Calculated properties

Compound; Symmetry; System; Method; Remark; Result
pair of neutral Ar and Tc atoms in vacuum; -; best candidate found for the electronic ground state; scalar-relativistic r2SCAN; -; "highest occupied molecular orbital energy at a separation of 0.25 Å -5.22 eV; highest occupied molecular orbital energy at a separation of 0.3 Å -4.95 eV; highest occupied molecular orbital energy at a separation of 0.35 Å -4.89 eV; highest occupied molecular orbital energy at a separation of 0.4 Å -4.21 eV; highest occupied molecular orbital energy at a separation of 0.45 Å -4.80 eV; highest occupied molecular orbital energy at a separation of 0.5 Å -5.44 eV"
gas-phase protolysis CoCp(CO)2 + CH3OH → Co(CH3O)(CO)2 + CpH; -; -; PW6B95-D3(BJ)//ωB97X-D3(BJ); the same calculation in ωB97M-V missed its lab check on activation energies; 298 K activation enthalpy for the singlet channel measured from the separated-reactant asymptote 154.8 kJ mol⁻¹
amorphous InGaZnO4 generated with a cooling rate of 270 K/ps; -; In atom (bonded to 5 O at 2.06 to 2.35 Å), quenched sample no. 4, free of defects; LAK on r2SCAN geometries; "such values missed their lab check, which had only other elements; a learned potential made the glass"; indium-115 quadrupolar coupling C_Q 240 MHz
near-interfacial V_O in an amorphous Al2O3/InGa3Zn2O8 bilayer, both layers amorphous; -; 1.2 Å into the amorphous Al2O3 from interface 1, total charge 0, reaction: the O vacancy + H2 → 2 H on its cations; r2SCAN + transition-state theory with a kT/h prefactor; "one path at one site in one model; the products have a lower arrangement; not checked against measurements"; "base-10 logarithm of the reverse rate constant (s⁻¹) including zero-point energy at 125 °C 2.8; base-10 logarithm of the reverse rate constant (s⁻¹) including zero-point energy at 400 °C 7.2"
anatase TiO2 co-doped with 2 Ga and 2 Sb on Ti sites per 8 formula units; -; space group P2, lowest-energy configuration sampled, fully relaxed at zero pressure, a ≤ b in the parent anatase frame, single domain, strain held fixed, 0 K; PBEsol; the same calculation in r2SCAN+rVV10 missed its lab check; "average total (electronic + ionic) dielectric constant 20.6; static k-value in the a direction 21.8; static dielectric constant along b 21.8; static ε_r along c 18.2"
Al atom dissolved interstitially in amorphous La2Si2O7; -; total cell charge +2, mean over cells of the lowest-energy site; r²SCAN; "this method missed its lab check; a learned potential made the glass; charge or spin leaves the guest in some cells"; NN distance around Al 1.76 Å
(0001)-oriented β-Si3N4 covered by NH2 and NH species at respective areal densities of 6.0 and 6.0 per nm²; -; "etch step (*N)2SiF2 + H2S(g) → (*N)SiF2(SH) + *NH (H2S breaking the Si-N back bond; once the site has reacted with 1 HF; the site also has a dative bond to *NH2), cell area 1.50 nm²"; RPBE//r2SCAN+rVV10; r2SCAN+rVV10 missed its lab check on barriers; "energy barrier from the adsorbed reactants to the transition state 3.35 eV; transition state energy E_TS referenced to the free reactants 3.32 eV; reverse barrier 2.88 eV"
pristine Ru(0001) slab; -; band of the antisymmetric C-H stretch of CH3 bonded to C (2 modes per cell) at the reacting site before the step Et* + H* → C2H6 (earlier: C2H6 dissociates at a bond to H), 1.0 nm² surface cell; r2SCAN+rVV10; not checked against measurements; IR intensity per cell from the dynamic dipole normal to the surface 7.5 km/mol
gas-phase ion-pair formation e⁻ + AlMe(NH3) → Al(NH3)⁺ + CH3⁻ + e⁻; -; -; r2SCAN-D4//ωB97X-D3(BJ); not checked against measurements; E_th (thermochemical, 0 K) 7.98 eV
the W-terminated WC-type WC(0001) / fcc Rh(111) junction; -; listed from the bottom up, matched at 13:16 surface cells, strained by up to 1.2%, each crystal's close-packed rows turned from the last one's by 14°; RPBE; "the same calculation in r2SCAN missed its lab check; an idealized interface; a lower structure may exist"; work of adhesion W_ad of the WC (lower)/Rh (upper) interface 4.54 J/m^2
loss of one H atom from adsorbed AlH2Cl to the Al/Ir-terminated IrAl(110) surface, leaving AlHCl* and H*; -; -; rev-vdW-DF2; "this method missed its lab check; a bond is so stretched that an adsorbate may be little more than its pieces"; forward activation barrier from the adsorbed reactant 0.11 eV
polar orthorhombic (Pca21) HfO2 with Si on 6.25% of the cation sites; -; (001) film at +1% biaxial strain, one quasi-random Hf30Si2O64 cell, uniform polarization reversal through the tetragonal structure; r2SCAN+rVV10; "this method missed its lab check; the polar phase is strongly distorted; the tetragonal structure is distorted; real films switch at far lower fields"; "theoretical intrinsic coercivity from the steepest slope of the polarization-reversal path, forward 10.6 MV/cm; homogeneous-switching coercive field from the path's steepest slope, backward 20.0 MV/cm"
orthorhombic Ba2NaO; Cmme; after r2SCAN structural relaxation, unit cell with a < c < b; PBEsol + Boltzmann transport with a constant mean free path; "not checked against measurements; without dispersion, so weakly bound layers or chains may lie too far apart"; "orbital MR (B ⊥ I, Bλ = 100 T nm, three-axis average) 2.2 %; orbital MR (B ⊥ I, Bλ = 1000 T nm, three-axis average) 44 %; longitudinal orbital magnetoresistance Δρ/ρ at Bℓ = 100 T nm, averaged over three axes 0.99 %; longitudinal orbital magnetoresistance Δρ/ρ at Bℓ = 1000 T nm, averaged over three axes 18 %"
HfO2, tetragonal, S.G. P42/nmc, cation sites 3.12% Lu and 3.12% Ta; -; fully relaxed Hf30LuTaO64 supercell, one special quasi-random structure; HSE06; "not checked against measurements; the tetragonal cell is distorted, and is tetragonal only on average"; "shortest cell edge in the pseudocubic setting 5.071 Å; median of the three pseudocubic lattice parameters 5.091 Å; longest cell edge in the pseudocubic setting 5.193 Å"
GaN; -; Ni(i), defect density 1e20 cm-3, +2 charge state, 2 unpaired spins, 300 K, BTE-RTA, electron-phonon scattering not included; PBEsol (partly with r2SCAN force constants) + T-matrix and Boltzmann transport; "the same calculation in r2SCAN missed its lab check on dopants that give free carriers; the defect's scattering is probably a little low; leaves out scattering by the defect's spin or reorientation"; "frequency up to which the spectral thermal conductivity integrates to 50% of κ_lat 1.9 THz; phonon mean-free-path threshold below which 50% of heat conduction occurs 970 nm"
hexagonal Re3N; P-6m2; J ∥ [11-20] on (0001), single crystal, Fuchs-Sondheimer-type diffuse surfaces with p = 0; r2SCAN + a Boltzmann size-effect model; "not checked against measurements; its bulk resistivity comes from a calculation that missed its lab check"; "resistivity of a 5 nm wide square wire at 295 K 33.1 μΩ cm; resistivity of a 10 nm wide square wire at 295 K 24.8 μΩ cm; resistivity of a 20 nm wide square wire at 295 K 20.6 μΩ cm"